First-principles data

cyclo[CH(O)CHCHCHCHCH]* + O* → cyclo[CCHCH(O)CHCHCH]* + OH* on Ru(0001) by RPBE//rev-vdW-DF2 → activation barrier from the separately adsorbed reactants 1.84 eV
the reaction CH2C(O)CHC(CH)O* + O* → CH2C(O)CHC(C)O* + OH* on Mo(321) by rev-vdW-DF2 (remark: this method missed its lab check) → activation barrier from the separately adsorbed reactants 1.18 eV